First-principles data

formula & symmetry & system & method & result \\
\hline
Au4V & I4/m, No. 87 & (110) slab, 13.8 Å film & DFT-PBE & electronic density of states near the Fermi level (within about 0.2 eV) 0.944 states/eV per atom; electron spin polarization in an energy window around EF 58.42 %; maximum local spin moment 2.131 μ_B \\
SnGe3SSe3 & Pm, No. 6 & Bi_Ge center (next to 1 S and 2 Se), 1 in 12 & rVV10 & energy of substitution 0.63 eV \\